## Ti2AlN (P63/mmc), neutral Al vacancy, removed Al referred to the pure element
PBEsol on rescaled r²SCAN geometries results
remark: not checked against measurements
E<sub>f</sub>: 3.18 eV

## Ti<sub>2</sub>CN (#141), neutral C vacancy, reconstructed, with one N atom moved from its own site to a site of C, removed C referred to the pure element
RPBE on rescaled r²SCAN geometries results
remark: not checked against measurements
E<sub>f</sub>: 0.80 eV

## hafnium carbide (#225), neutral C vacancy, removed C referred to the pure element
r²SCAN+rVV10 on rescaled r²SCAN geometries results
remark: not checked against measurements
E<sub>f</sub>: 1.54 eV

## scandium trialuminide (#221), neutral Al vacancy, removed Al referred to the pure element
r²SCAN+rVV10 on rescaled r²SCAN geometries results
remark: not checked against measurements
E<sub>f</sub>: 1.59 eV

## hafnium nitride (#225), neutral N vacancy, removed N referred to the pure element
r²SCAN+rVV10 on rescaled r²SCAN geometries results
remark: not checked against measurements
E<sub>f</sub>: 3.51 eV

## ScAl (#221), neutral Al vacancy, removed Al referred to the pure element
r²SCAN results
remark: not checked against measurements
E<sub>f</sub>: 1.44 eV

## zirconium diboride (#191), neutral B vacancy, removed B referred to the pure element
r²SCAN results
remark: not checked against measurements
E<sub>f</sub>: 3.21 eV

## titanium diboride (#191), neutral B vacancy, removed B referred to the pure element
r²SCAN results
remark: not checked against measurements
E<sub>f</sub>: 3.24 eV